DFT results

Formula & Symmetry & Case & Theory & Remark & WF [eV] \\
\hline
La3Pt2In3 & P-62m & (10-10) surface, 20.2 Å film & hybrid DFT (HSE06) & - & 2.83 \\
Ti4MoIr5 & P4/mmm & (101) surface, 8.5 Å film & DFT-LDA & - & 3.56 \\
CaPd$_2$InGa intermetallic & - & (100) surface slab, thickness ≈ 9 Å, indices referred to the ordered cell, Si substituted for the outermost Ga & hybrid DFT (HSE06) & - & 3.83 \\
HfTa$_5$Mo$_6$ intermetallic & Immm & (001) surface, film thickness 20.4 Å & hybrid DFT (HSE06) & - & 4.80 \\
Mg$_2$Pd$_3$Zn$_4$ intermetallic & C2/m & (010) surface, film thickness 5.9 Å & DFT (r2SCAN) & - & 4.24 \\
W$_2$Pt$_3$Pd intermetallic & Pmm2 & (110) surface, film thickness 6.8 Å & DFT (PBEsol) & - & 5.27 \\
LaNiAs2 & P4/nmm & (100) surface, 5.9 Å film & mBEEF & - & 3.82 \\
zirconium niobium carbide (Zr$_5$NbC$_6$) & C2/m & (010) surface, film thickness 14.7 Å & DFT (r2SCAN) & - & 3.01 \\
lanthanum ruthenium palladium silicide (LaRuPdSi$_2$) & I$\bar{4}$m2 & (100) surface, film thickness 10.3 Å & DFT (PBEsol) & - & 3.96 \\
Sc$_2$Pd$_2$Ag intermetallic & P4/mbm & (100) surface, film thickness 3.7 Å & hybrid DFT (HSE06) & - & 3.81 \\
PtTa2S6 & C2/m & sheet, 1 layer & rVV10 & - & 5.66 \\
CoNi$_2$ intermetallic & - & (0001) surface slab, slab thickness ca. 12 Å, Miller indices {111} in the underlying cubic lattice, Pt substitution at the outermost Ni positions & DFT (r2SCAN) & - & 4.97 \\
vanadium iridium carbide (V$_2$IrC) & - & (11$\bar{2}$0) surface slab, thickness ≈ 7 Å, indices referred to the ordered cell, Cu substituted for the outermost Ir & DFT (PBEsol) & - & 3.97 \\
MnAu$_3$ intermetallic & I4/mmm & (100) surface, film thickness 4.0 Å & DFT (PBEsol) & - & 5.04 \\
Y$_4$ScCu$_5$ intermetallic & P4/mmm & (110) surface, film thickness 9.6 Å & hybrid DFT (HSE06) & - & 3.25 \\
Ti$_2$InGa intermetallic & P4/mmm & (110) surface, film thickness 8.1 Å & r2SCAN+D3(BJ) & - & 4.14 \\
FeAs (iron arsenide) & - & (001) surface slab, roughly 9 Å in thickness, outermost As sites occupied by Bi & HISS & doubtful & 4.44 \\
scandium palladium oxide (Sc$_3$PdO) & I4/mcm & (100) surface, film thickness 9.0 Å & hybrid DFT (HSE06) & - & 2.92 \\
V$_2$Ir$_3$Al intermetallic & P4/mmm & (110) surface, film thickness 7.9 Å & rMS-RPBEl & - & 4.76 \\
Pt$_2$Ni intermetallic & I4$_1$/amd & (001) surface, film thickness 22.8 Å & DFT (r2SCAN) & - & 5.39 \\
titanium tantalum gallium carbide (Ti$_3$TaGa$_2$C$_2$) & P3m1 & (11$\bar{2}$0) surface, film thickness 4.6 Å & DFT (PBEsol) & - & 3.76 \\
hafnium zirconium molybdenum carbide (HfZr$_2$MoC$_4$) & R3m & (11$\bar{2}$0) surface, film thickness 6.5 Å & hybrid DFT (HSE06) & - & 3.19 \\
MnFe$_2$Ni intermetallic & P3m1 & (11$\bar{2}$0) surface, film thickness 3.7 Å & HSE12s & doubtful: the cells may differ in a second way, such as a distortion that only some of them made, so their differences needn't come from the stated change & 3.51 \\
Fe$_2$Co$_3$ intermetallic & - & (0001) surface slab, slab thickness ca. 10 Å, Miller indices {111} in the underlying cubic lattice, Mn substitution at the outermost Fe positions & DFT (r2SCAN) & doubtful & 4.70 \\